Calculated properties

Cs2PaCl6 in Fm-3m (element: Cs) was studied in PBEsol, harmonic, where its lowest q = 0 optical phonon frequency ω calculated with PBEsol (imaginary frequencies given as negative) equals 20 cm^-1, its PBEsol maximum zone-center phonon frequency without the nonanalytic term equals 301 cm^-1, its lowest cell-doubling zone-boundary phonon frequency from PBEsol (imaginary frequencies given as negative) equals 19 cm^-1, its most negative phonon frequency (PBEsol, 0 if no imaginary modes) equals 0 cm^-1, its highest phonon frequency calculated with PBEsol equals 301 cm^-1 and its average phonon wavenumber in GGA-PBEsol equals 110 cm^-1.
hexagonal RbCuSe in P6₃/mmc (element: Cu) was studied in PBEsol, harmonic, where its lowest q = 0 optical phonon frequency ω calculated with PBEsol (imaginary frequencies given as negative) equals 48 cm^-1, its PBEsol maximum zone-center phonon frequency without the nonanalytic term equals 193 cm^-1, its lowest cell-doubling zone-boundary phonon frequency from PBEsol (imaginary frequencies given as negative) equals 29 cm^-1, its most negative phonon frequency (PBEsol, 0 if no imaginary modes) equals 0 cm^-1, its highest phonon frequency calculated with PBEsol equals 218 cm^-1 and its average phonon wavenumber in GGA-PBEsol equals 113 cm^-1.